First-principles data

We ran rVV10 on BiSb3SeTe5 (Pm) and found that its volume is 34 Å^3/atom.
We ran MS0 on SrLi2GeS2Se2 (C2) (+2% biaxial strain in the (001) plane) and found that its volume is 23 Å^3/atom.
When cubic MgS2 (Pa-3, #205) (biaxial ε∥ = -2%, (001) plane) is calculated with vdW-DF3-opt2, the volume is 18 Å^3/atom.
When monoclinic FeAlO4 (P2_1/c, #14) is calculated with r²SCAN (remark: not the ground state), the volume is 9 Å^3/atom.